First-principles data

| Formula | Space group | System | Method | Remark | Result |
|---|---|---|---|---|---|
| rhombohedral Pb3Sn2Se5 | R-3m | (11-20) surface, d_slab = 6.4 Å | r2SCAN | - | surface formation energy 0.50 J/m² |
| tetragonal Cs2HfBrCl4I | I4mm | - | r2SCAN | - | stiffness matrix element C33 14.93 GPa; stiffness matrix element C44 7.71 GPa; mixing energy relative to Cs2HfBr5I and Cs2HfCl5I in the I4mm structure -1.249 meV atom⁻¹; νH 0.265; polycrystalline longitudinal sound velocity 2.185 km s⁻¹; isotropic aggregate VS 1.236 km s⁻¹ |
| hexagonal NbNi2Al | P63/mmc | - | r2SCAN+rVV10 | - | density of states N(E) averaged over approximately EF ± 0.4 eV 0.518 states/eV per atom |
| TiO2(B) | - | erbium dopant on a titanium site (6-fold site), sublattice concentration 1/12 | r2SCAN0 | - | calculated HOMO-LUMO gap 3.286 eV; cell spin magnetic moment 4 Bohr magnetons; maximum atom-resolved spin moment 3.640 Bohr magnetons |
| La2BiO2 | I4/mmm | Re substituting for Bi, 1 in 5 | PBEsol | - | ΔE_sub 6.34 eV |
| ScRu3Sn2 | P-3m1 | - | BEEF-vdW | doubtful: it includes the strain energy of another functional's geometry | E_form -0.40 eV/atom |
| monoclinic Ga6AsSb5 | C2 | neutral fluorine interstitial, 36-site supercell | BEEF-vdW | - | calculated HOMO-LUMO gap 0.000 eV |
| tetragonal V3Cu2 | I4/mmm | zinc dopant on a copper site, sublattice concentration 1/10 | LDA | doubtful: it includes the strain energy of another functional's geometry | ΔE_sub -0.14 eV |
| monoclinic LaBrI2 | P21/m | - | HSE06 | - | E_form -1.99 eV/atom |
| tetragonal RuPtNi2 | P4/mmm | gold dopant on a platinum site, sublattice concentration 1/8 | HISS | - | density of states N(E) averaged over approximately EF ± 0.4 eV 0.551 states/eV per atom |
| monoclinic Mo4W2Si3 | C2 | - | mBEEF | - | reflectance at 589 nm 54.24 %; n(589 nm) 4.817; extinction coefficient k at 589 nm 2.876; n(193 nm) 1.293; extinction coefficient k at 193 nm 2.598 |
| In2GaBSb4 | Pm | - | PBEsol | - | density of states N(E) averaged over approximately EF ± 0.4 eV 0.165 states/eV per atom; mixing energy relative to InBSb2 and InGaSb2 in the P3m1 structure 1.382 meV atom⁻¹ |
| rhombohedral Pt6S7O | R32 | - | SevenNet-l3i5 (machine-learned potential) | - | average volume per atom 19.3 Å³/atom |
| tetragonal Ba8La | I4/mmm | (100) surface, d_slab = 12.6 Å | HSE06 | - | work function Φ 2.33 eV |
| tetragonal Ta5Ru3 | P4/mmm | - | MACE-MPA-0 (machine-learned potential) | doubtful: the cell is unstable against strain in DFT | bulk modulus 260 GPa |
| tetragonal Mg5Zn | P4/mmm | neutral vacant magnesium site (site 2 of 3), 54-site supercell | r2SCAN | - | density of states N(E) averaged over approximately EF ± 0.4 eV 0.392 states/eV per atom |
| orthorhombic Ag3PSe4 | Pmn21 | gallium dopant on a phosphorus site, sublattice concentration 1/4 | r2SCAN | - | lattice parameter a 7.944 Å; cell length b 7.378 Å; c-axis lattice parameter 6.690 Å; average of the 4 shortest interatomic distances from the doping site 2.394 Å; per-atom volume change ΔV/V0 0.528 % |
| monoclinic Cs3RbCd2Pb2 | Pm | aluminum dopant on a lead site (8-fold site), sublattice concentration 1/8 | PBEsol | - | cell spin magnetic moment 1 Bohr magnetons; maximum atom-resolved spin moment 0.143 Bohr magnetons |
| Ag2PbSnCl6 | R3 | Zn substituting for Ag (site 2 of 2), 25% Zn | DD-PBE0 | - | calculated largest eigenvalue gap in the neighborhood of the Fermi level 3.424 eV; calculated HOMO-LUMO gap 0.000 eV |
| HfZr3Pd2 | P4mm | (110) surface, 4.7 Å film | r2SCAN | - | density of states N(E) averaged over approximately EF ± 0.2 eV 1.046 states/eV per atom |
| orthorhombic W3Mo2GeSi9 | Fmm2 | neutral germanium antisite on the tungsten site (next to 3 Ge and 7 Si), 45-site supercell | r2SCAN | - | density of states N(E) averaged over approximately EF ± 0.4 eV 0.186 states/eV per atom |
| tetragonal Nb2MoGa2 | P4/mbm | neutral niobium antisite on the gallium site, relative to the pure elements, supercell of 30 atoms | r2SCAN+D3(BJ)-ATM | - | formation enthalpy 3.49 eV |
| orthorhombic IrBiS | Pca21 | (100) surface, d_slab = 9.2 Å | HSE06 | - | ionization energy 4.80 eV |
| monoclinic PdAu2Sn2Sb2 | C2/m | (010) surface, d_slab = 10.6 Å | r2SCAN | - | work function Φ 4.57 eV |